Simulation summary

Formula & Functional & Remark & Energy per atom referenced to the P21/c structure [meV per atom] \\
\hline
anatase-type TaNO & DFT-LDA & - & 136.7 \\
cubic zirconium oxide & SCAN+rVV10 & doubtful: it includes the strain energy of another functional's geometry & 44.81 \\